{"formula": "Ga-on-As substitution close to the interface of a pseudomorphic In₀.₅Ga₀.₅As layer on InP(001)", "case": "3.8 Å from interface 1 on the In₀.₅Ga₀.₅As side, at a site with 2 Ga and 2 In nearest neighbours", "xc": "TASK", "remark": "one site in one model; shallow levels aren't counted", "most stable defect charge state with the Fermi energy at the valence-band maximum of In₀.₅Ga₀.₅As [e]": 0.00, "stable charge state at the CBM of In₀.₅Ga₀.₅As [e]": -2}
{"formula": "polar orthorhombic HfO₂", "sg": "Pca2₁, orthorhombic", "case": "silicon–oxygen defect pair (Si_{Hf}–Oᵢ), charge -1, spin 1/2, about C1 symmetry, nucleus: O with 1 Si at 1.76 Å, 1 O at 1.98 Å and 2 Hf at 2.13 to 2.26 Å, part of the defect and with the most spin", "xc": "PBEsol on HSE06 geometries", "remark": "this charge is never the stable one; the electron may be partly the host's own; the sign means little, as η is near 1", "quadrupolar coupling constant χ of oxygen-17 [MHz]": -4.70}
{"formula": "4-layer stack of BN in Ab Ca Ab Ba stacking", "case": "registry given bottom first, anions in caps", "xc": "rev-vdW-DF2", "remark": "not checked against measurements; this method probably binds layers somewhat too strongly", "binding energy per interface between layers [meV/Å^2]": 21.09}
{"formula": "CH₃O adsorbed on the θ-phase CuAl₂ (101) surface, Al/Cu-terminated", "case": "surface cell area 1.41 nm²", "xc": "RPBE//rev-vdW-DF2", "remark": "not checked against measurements; the surface itself rearranges", "Ē_f per adsorbate (θ = 4.3 nm⁻², zero of energy: CH₄(g), H₂O(g), H₂(g)) [eV]": 0.50, "Ē_f per adsorbate (θ = 5.7 nm⁻², zero of energy: CH₄(g), H₂O(g), H₂(g)) [eV]": 0.54, "Ē_f per adsorbate (θ = 8.5 nm⁻², zero of energy: CH₄(g), H₂O(g), H₂(g)) [eV]": 0.79}
{"formula": "clean anatase TiO₂(101)", "case": "Zr atom (bonded to 4 Cl, and to 3 O of the surface) of intact adsorbed ZrCl4, at a coverage of 0.86/nm²", "xc": "r2SCAN ΔSCF on r2SCAN+rVV10 geometries", "remark": "its lab check passed, but had no case like this; its calibration, in a metal, may not carry over; less sure for a transition metal in a compound", "BE(Zr 3d5/2) relative to E_vac of the surface prior to adsorption (single-line experimental calibration) [eV]": 187.64}
{"formula": "cleavage of the Si–N bond of the silicon nitride cluster model Si(OH)₃-NHSi(NH₂)₃ by H₃PO₄ in aqueous solution", "case": "3 added explicit waters, c(etchant) = 1 mol/L, along the associative path", "xc": "r2SCAN-D4/SMD//B3LYP-D4", "remark": "this method missed its lab check", "reactant-complex free energy at 25 °C, referenced to the free reactants [kJ/mol]": -30.3, "G(TS1) − G(separated reactants) for Si–O formation at 25 °C [kJ/mol]": 28.7, "ΔG of the adduct intermediate with respect to the separate reactants at 25 °C [kJ/mol]": -13.8, "relative free energy of the product complex (PC) at 25 °C, with the sum of the isolated reactants set to zero [kJ/mol]": -64.9}
{"formula": "metathesis reaction SiH(CH₂CH₃)(CH₃)₂ + Zn(C₂H₅)₂ → SiH(CH₂CH₃)₂(CH₃) + Zn(C₂H₅)(CH₃) in the gas phase", "xc": "CCSD(T)//ωB97X-D3(BJ)", "remark": "not checked against measurements", "enthalpy change from reactants to products at 298 K [kJ/mol]": -8.3}
{"formula": "MeOH adsorbed on bare WC(0001), ending in W", "case": "undissociated, 1.14 molecules/nm²", "xc": "rev-vdW-DF2", "d_min(O_ads-W_surf) [Å]": 2.27}
{"formula": "midpoint configuration between AbC AcB and AbC BaC in antiparallel-stacked bilayer CdBr₂", "case": "registry given bottom first, anions in caps", "xc": "HSE06-D3(BJ) on r2SCAN+rVV10 geometries", "remark": "not checked against measurements; sensitive to the layer spacing, which this method didn't relax", "energy difference relative to the AbC AcB stacking configuration [meV per unit cell]": 17.21}
{"formula": "zinc-blende GaAs", "sg": "F-43m, cubic", "case": "substitutional platinum impurity at the gallium site (Pt_{Ga}), minimum-energy configuration at every charge state", "xc": "HSE", "remark": "the spin is unsure", "(1-/0) defect level above the top of the valence band [eV]": 0.70, "rate of change with pressure of E_T − E_V for the (0/-1) level [meV/GPa]": -2, "pressure derivative of the (0/-1) level depth below the conduction-band minimum [meV/GPa]": 119}
{"formula": "amorphous InGaZnO4", "case": "In atom (neighbours O at 2.06, 2.08, 2.11, 2.18 and 2.18 Å; nearest metal Zn at 3.24 Å; 2.16 Å from the defect) at an O vacancy (charge +2; the missing O was bonded to 2 In and 2 Ga; nearest metals In at 2.2 Å, Ga at 2.3 Å, Ga at 2.4 Å, In at 2.7 Å and Ga at 3.3 Å)", "xc": "r2SCAN ΔSCF", "remark": "not checked against measurements; a learned potential made the glass; without the cell's charged background, about 0.2 eV higher per unit of positive charge", "core-electron binding energy shift ΔCEBE of In 3d from the In mean in the defect-free film [eV]": 0.37}
{"formula": "NH2 adsorbed on hydroxylated tetragonal SrTiO3(001), SrO-ended, with 3.3 OH that bridge two Sr and 3.3 lattice OH per nm²", "case": "coverage 0.83 per nm², intact", "xc": "HSE06-D3//r2SCAN+rVV10", "remark": "not checked against measurements; the real surface's reconstruction is left out; the surface is metastable, as it has a lower form", "E_ads (negative for stable adsorption) [eV]": -0.65}
{"formula": "gas-phase dissociative ionization e⁻ + IrCp(NCMe) → Ir(NCMe)⁺ + Cp + 2 e⁻", "case": "NCMe: acetonitrile", "xc": "B2GP-PLYP-D3(BJ)//ωB97X-D3(BJ)", "remark": "not checked against measurements", "thermochemical threshold E_th(0 K) [eV]": 11.96}
{"formula": "bare InP(110)", "case": "Hf atom (bonded to 3 N and 5 C) of intact adsorbed HfCp(NMe2)3, coverage 0.68 per nm²", "xc": "r2SCAN ΔSCF on r2SCAN+rVV10 geometries", "remark": "not checked against measurements; less sure for a transition metal in a compound", "Hf 4f7/2 XPS chemical shift relative to hafnium bonded to 3 N and 5 C in gaseous cyclopentadienyl tris(dimethylamino)hafnium [eV]": 0.67, "initial-state part of the Hf 4f7/2 shift (relative to Hf bonded to 3 N and 5 C in gaseous HfCp(NMe2)3) [eV]": 1.75, "final-state (screening) part of the Hf 4f7/2 shift (relative to Hf bonded to 3 N and 5 C in gaseous HfCp(NMe2)3) [eV]": -1.08}
{"formula": "diamond (C)", "case": "beryllium–nitrogen defect pair (Be_{C}–N_{C}), charge state +1, S = 1, approximately C_3v symmetry", "xc": "r2SCAN on HSE06 geometries", "remark": "such values missed their lab check; not corrected for spin contamination", "spin-spin contribution to the zero-field splitting D [MHz]": 1611, "absolute value of the rhombic ZFS parameter E (spin-spin part) [MHz]": 0.00}
{"formula": "CH₃CH(CH₃)OH(ads) → CH₃CH(CH₂)OH(ads) + H(ads) on Mo(110) at a Cl precoverage of 8.0 nm⁻²", "case": "surface cell area 1.12 nm²", "xc": "harmonic transition-state theory on RPBE//rev-vdW-DF2", "remark": "the barrier may be too high, as the path starts above the reactants' lowest state; the layer rearranges into a higher form than its reference, and a lower one may exist; may be too fast, as any rise to the separated fragments isn't counted", "common logarithm of the reaction probability per surface collision from the gas phase at 300 °C, layer blocking not included": -29.0}
{"formula": "As_Ga substitutional defect near the HfO₂/GaAs(110) interface", "case": "4.9 Å into GaAs from interface 2, lower (110) face of GaAs against HfO₂, site bonded to 4 As", "xc": "HSE", "remark": "one site in one model", "total spin moment in charge state -1 [μ_B]": 1, "distance from the As atom to its nearest bonded neighbour, As, charge state -1 [Å]": 2.464, "q_IAO(As), charge state -1 [e]": 0.09, "largest local magnetic moment by Hirshfeld analysis, on As, charge state -1 [μ_B]": 0.27}
{"formula": "gas-phase protolysis Hf(N(CH3)2)3Cp + HI → Hf(N(CH3)2)3I + CpH", "xc": "ωB97M-V//ωB97X-D3(BJ)", "κ_Eck at 100 °C for the highest-lying TS": 1, "κ_Eck at 200 °C for the highest-lying TS": 1, "κ_Eck at 300 °C for the highest-lying TS": 1, "κ_Eck at 400 °C for the highest-lying TS": 1}
{"formula": "vitreous Al₂O₃", "case": "one triplet O2 molecule, most stable site in a single supercell, center 2.31 Å from the nearest unperturbed host atom, shortest guest–host distance d(O–Al) = 2.39 Å", "xc": "r2SCAN on r2SCAN+rVV10 geometries", "remark": "not checked against measurements; a learned potential made the glass; the search can miss sites where the gas takes an electron or reacts", "insertion energy (from the gas phase, negative when bound) [eV]": 0.75}
{"formula": "O out-diffusion at the Co/Si-terminated CoSi(100) surface", "case": "4 O* per cell, areal density 5.1 nm⁻², weakest-binding O emerging from its minimum-energy site ≤ 2.15 Å deep to its minimum-energy surface site, other O* staying adsorbed", "xc": "r2SCAN+rVV10 on rescaled rev-vdW-DF2 geometries", "remark": "not checked against measurements; the slab may have a lower magnetic state; the saddle leads to a state with another adatom moved", "overall activation energy (no ZPE) [eV]": 0.22}
{"formula": "gaseous CoCp(NMe3)", "case": "name: (cyclopentadienyl)(trimethylamine)cobalt", "xc": "ωB97X-D3(BJ)", "zero-point energy [eV]": 5.637}
{"formula": "amorphous Ga-Zn mixed oxide with a molar Ga-to-Zn ratio of 1:5", "case": "O atom (of a hydroxyl; neighbours Zn at 2.01 Å (which has 4 O), Zn at 2.09 Å (4 O), Zn at 2.18 Å (4 O); H at 0.969 Å; 0.97 Å from the defect) at interstitial H (charge +1; as a hydroxyl; nearest metals Zn at 2.6 Å, Zn at 2.7 Å, Zn at 2.8 Å, Zn at 3.0 Å and Zn at 3.0 Å), 1 eV broadening applied, energy calibrant: measured ZnO peak", "xc": "LAK with a full core hole on r2SCAN geometries", "remark": "such values missed their lab check; a learned potential made the glass; includes a lasting rearrangement of the glass", "O K-edge absorption onset at a cross section of 0.25 Mb [eV]": 533.30, "normalized first moment of the O K-edge XAS spectrum over 528–548 eV [eV]": 539.12, "position of the 1st of 2 absorption peaks at the O K edge [eV]": 536.1, "absorption peak position E_peak at the O K edge (peak 2 of 2) [eV]": 544.8}
{"formula": "the aqueous oxidation of the Si-Si bond of SiH(OH)-Si on an edge of a ten-atom cage cut from silicon and capped with H, as on a (100) face (a cluster model of silicon) by ClO⁻", "case": "3 further explicit waters, etchant at 1 mol/L, multistep oxidation", "xc": "PBE0-D3(BJ)/SMD//B3LYP-D4", "remark": "this method missed its lab check; the change with temperature is unreliable; only the oxidant's O transfer was searched, and its Cl transfer may be much faster", "log10 of the per-bond transition state theory rate in s⁻¹ at 80 °C in 1 M etchant": 4.9}
{"formula": "β-Ga2O3", "sg": "C2/m", "case": "vacancy of Ga next to interstitial H, on the Ga site with 4 O neighbours at a mean 1.84 Å, net spin 1 μB at charge -1 and 0 μB at charge -2, in a metastable form at charge -2", "xc": "r²SCAN", "remark": "this method missed its lab check", "(2-/1-) defect level above the top of the valence band [eV]": 1.37, "(2-/1-) defect level below the bottom of the conduction band [eV]": 1.65}